{"formula": "N8 Sm5 Tb3", "sg": "R-3m", "xc": "DFT-r2SCAN", "volume [Å3/atom]": 15.7}